Simulation summary

Q: What does r2SCAN+D3(BJ) give for HfNbPtS6 (space group P3m1) (-1.5% biaxial strain in the (0001) plane)?
A: The out-of-plane strain normal to (0001) is 1.052 %.

Task: estimate the DFT (r2SCAN) result for Pb7S3Se3Te (space group R3m) (+2% biaxial strain in the (0001) plane).
Answer: out-of-plane strain normal to (0001) -2.095 %

Q: What does hybrid DFT (HSE06) give for CsAlAsH (space group P3m1) (+1.6% isotropic strain within the (0001) plane)?
A: The out-of-plane strain normal to (0001) is -1.159 %.

Task: estimate the DFT (PBEsol) result for Mg4S2SeTe (space group P3m1) (+1% isotropic strain within the (0001) plane).
Answer: out-of-plane strain normal to (0001) -1.157 %

Task: estimate the DFT (r2SCAN) result for Au4Ga3Bi3 intermetallic (space group P3m1) (-0.5% isotropic strain within the (0001) plane).
Answer: out-of-plane strain normal to (0001) 0.631 %

Task: estimate the DFT (r2SCAN) result for Ga6P2AsSb3 (space group P3m1) (+2% biaxial strain in the (0001) plane).
Answer: out-of-plane strain normal to (0001) -0.850 %

Task: estimate the DFT (r2SCAN) result for SbInF6 (space group R-3) (-1.5% isotropic strain within the (0001) plane).
Answer: out-of-plane strain normal to (0001) 1.087 %

Task: estimate the DFT (r2SCAN) result for Ga2Al2N3P (space group R3m) (+0.5% isotropic strain within the (0001) plane).
Answer: out-of-plane strain normal to (0001) -0.240 %

Q: What does DFT (PBEsol) give for Fe7Cr6 intermetallic (space group R-3m) (-1% isotropic strain within the (0001) plane)?
A: The out-of-plane strain normal to (0001) is 0.669 %.

Task: estimate the DFT (r2SCAN) result for LaB4C4 (space group P-6m2) (+2.4% isotropic strain within the (0001) plane).
Answer: out-of-plane strain normal to (0001) -0.608 %

Task: estimate the r2SCAN+D3(BJ) result for Sb3AsS3 (space group R-3m) (+1.5% biaxial strain in the (0001) plane).
Answer: out-of-plane strain normal to (0001) -2.177 %

Task: estimate the DFT (r2SCAN) result for Mg2Y3Sn (space group P-3m1) (-2.4% biaxial strain in the (0001) plane).
Answer: out-of-plane strain normal to (0001) 0.779 %

Q: What does r2SCAN+rVV10 give for W2Mo2SSe7 (space group P3m1) (+1% isotropic strain within the (0001) plane)?
A: The out-of-plane strain normal to (0001) is -0.452 %.

Q: What does hybrid DFT (HSE06) give for Sr3Al3Si2SbO14 (space group P321) (-1.5% isotropic strain within the (0001) plane)?
A: The out-of-plane strain normal to (0001) is 1.087 %.

Task: estimate the r2SCAN+rVV10 result for NbTi2SSe5 (space group P3m1) (+2% isotropic strain within the (0001) plane).
Answer: out-of-plane strain normal to (0001) -1.088 %

Task: estimate the r2SCAN+rVV10 result for SnSi4C (space group P3m1) (-3% isotropic strain within the (0001) plane).
Answer: out-of-plane strain normal to (0001) 1.167 %